Calculated properties

monoclinic PbGe$_{3}$Se$_{4}$ in Pm (+3% (001) biaxial strain) was studied in DFT-LDA, where its volume equals 24 Å³ per atom.
Within r2SCAN meta-GGA, rhombohedral MgGeN$_{2}$ in R3m (-1.6% (0001) biaxial strain) is found to have a lowest optical phonon at the zone centre (negative if imaginary) of 154.5 cm⁻¹.
Within r2SCAN meta-GGA, a two-dimensional crystal of SnSb$_{2}$Te$_{4}$ is found to have an ionization potential of 5.0 eV.
Within DFT (PBEsol), tetragonal lithium lead tantalum oxide Li$_{2}$PbTa$_{2}$O$_{7}$ in I4/mmm is found to have a hole mass (harmonic mean over directions) of 1.047 m_e.
Within DFT (PBE), orthorhombic niobium zirconium molybdenum oxide Nb$_{2}$ZrMoO$_{8}$ in Pmm2 is found to have a net magnetic moment of 0.2 μB per atom.
Within DFT (PBEsol), rhombohedral yttrium indium nitride Y$_{3}$In$_{2}$N$_{5}$ in R$\bar{3}$m (cell parameters taken from Sc$_{3}$In$_{2}$N$_{5}$) is found to have a mean distance to the nearest neighbour of 2.265 Å and a mean distance from the Y site to its 6 nearest neighbours of 2.291 Å.
monoclinic scandium yttrium aluminum nitride Sc$_{3}$Y$_{2}$Al$_{3}$N$_{8}$ in Cm (-0.8% (010) biaxial strain) was studied in r2SCAN meta-GGA, where its volume equals 11 Å³ per atom.
SnSiO4 in Cmmm was studied in vdW-DF-cx, where its mean electron effective mass equals 0.24 electron masses.
A sheet of SnS2 (+3% biaxial strain in its plane) was studied in DFT (PBE) (remark: without LO-TO splitting), where its highest zone-center phonon frequency equals 324 cm⁻¹.
Within rSCAN, monoclinic Be$_{5}$Fe$_{2}$Al$_{4}$ intermetallic in C2/m (+2.4% (001) biaxial strain) is found to have a volume of 12 Å³ per atom.
Within DFT (PBEsol), monoclinic tungsten sulfide WS$_{2}$ in P2$_{1}$/c (-1% [001] uniaxial strain) is found to have a longest distance from S to its first shell of neighbours of 2.734 Å and a mean transverse strain of 0.111 %.
Within HSE06@PBE, orthorhombic cadmium zinc sulfide CdZnS$_{2}$ in Ima2 is found to have a calculated band gap of 2.3 eV.
hexagonal Sr$_{2}$Y$_{2}$CP$_{2}$ in P$\bar{6}$m2 was studied in DFT (PBEsol), where its lowest optical phonon at the zone centre (negative if imaginary) equals 57.96 cm⁻¹.
trigonal Mo$_{2}$SSe$_{3}$ in P3m1 (+1.5% (0001) biaxial strain) was studied in SevenNet-0+D3(BJ) (machine-learned potential), where its volume equals 20 Å³ per atom.
Within SevenNet-l3i5 (machine-learned potential), cubic cadmium zinc aluminum oxide CdZnAl$_{4}$O$_{8}$ in F$\bar{4}$3m is found to have a lowest optical phonon at the zone centre (negative if imaginary) of 151.4 cm⁻¹.
tetragonal calcium zirconium hafnium oxide Ca$_{2}$ZrHfO$_{6}$ in I4/m was studied in DFT (PBE), where its calculated smallest direct gap equals 3.926 eV.